DFT results

Task: estimate the hybrid DFT (HSE06) result for Ta₄NbW [C2/m, no. 12].
Answer: computed band gap 0.00 eV

Q: What does DFT-LDA give for Rh₂CuNi₃ [Cmmm, no. 65]?
A: The net magnetic moment is 0.16 μB per atom.

Task: estimate the DFT (PBEsol) result for Cu3Au-type PtCu₃ ((001) biaxial strain, ε = -1.2%).
Answer: computed band gap 0.00 eV
When unstrained PtCu3 (ordered L1_2, Pm-3m) is measured, the band gap is 0 eV (metallic, no gap).

Q: What does DFT (PBEsol) give for Sn₂GePb₅ [Pm, no. 6] ((001) biaxial strain, ε = +1.5%)?
A: The longest distance from Sn to its first shell of neighbours is 2.978 Å and the strain normal to the (001) plane is -1.110 %.